Calculated properties

r2SCAN gives Ba4GaTaO8 (Cmmm, no. 65) a vib. free energy (50 K) of 50 meV atom⁻¹, a vib. free energy (100 K) of 47 meV atom⁻¹, a vib. free energy (200 K) of 34 meV atom⁻¹, a vib. free energy (298 K) of 11 meV atom⁻¹, a vib. free energy (600 K) of -96 meV atom⁻¹ and a vib. free energy (1000 K) of -297 meV atom⁻¹. r2SCAN gives RbZn2(BO3)Br2 (R32, no. 155) a vib. free energy (50 K) of 62 meV atom⁻¹, a vib. free energy (100 K) of 56 meV atom⁻¹, a vib. free energy (200 K) of 37 meV atom⁻¹, a vib. free energy (298 K) of 9 meV atom⁻¹, a vib. free energy (600 K) of -114 meV atom⁻¹ and a vib. free energy (1000 K) of -331 meV atom⁻¹. r2SCAN+rVV10 gives P2TeSe6 (R3, no. 146) a vib. free energy (50 K) of 31 meV atom⁻¹, a vib. free energy (100 K) of 25 meV atom⁻¹, a vib. free energy (200 K) of 1 meV atom⁻¹, a vib. free energy (298 K) of -33 meV atom⁻¹, a vib. free energy (600 K) of -180 meV atom⁻¹ and a vib. free energy (1000 K) of -435 meV atom⁻¹. r2SCAN predicts that Sr4AlTaO8 (Cmmm, no. 65) has a vib. free energy (50 K) of 59 meV atom⁻¹, a vib. free energy (100 K) of 57 meV atom⁻¹, a vib. free energy (200 K) of 46 meV atom⁻¹, a vib. free energy (298 K) of 27 meV atom⁻¹, a vib. free energy (600 K) of -68 meV atom⁻¹ and a vib. free energy (1000 K) of -251 meV atom⁻¹.